DFT results

| formula | space group | functional | E_form [eV per atom] |
|---|---|---|---|
| Li3TaO4 | I4/mmm | r2SCAN | -2.7 |
| Zr2Co3Ge2 | R3m | r2SCAN | -0.5 |